Calculated properties

When MnLiO2 (P-1) (-4.5% biaxial strain in the (001) plane) is calculated with HSE, the theoretical band gap is 3.65 eV. We ran PBE0 on W2SSe3 (P-3m1) (P-3m1 order with 5% unlike pairs) and found that its theoretical band gap is 1.75 eV. We ran GFN1-xTB (tight binding) on Mo2W2S3Se5 (Pm) (+2.4% biaxial strain in the (001) plane, other dimensions held) and found that its theoretical band gap is 1.03 eV. When Al3AsSb2 (P-4m2) (+0.75% uniaxial strain along [001]) is calculated with HSE06@PBE, the theoretical band gap is 1.37 eV.